First-principles data

zinc impurity at the CSL Σ9 (221)[1-10] symmetric tilt boundary in fcc copper, substituting for Cu 1.6 Å from the boundary plane, one solute atom per 0.77 nm² by r²SCAN (remark: this method missed its lab check) => segregation energy from substitutional solution in bulk copper (negative when the solute is bound) -0.05 eV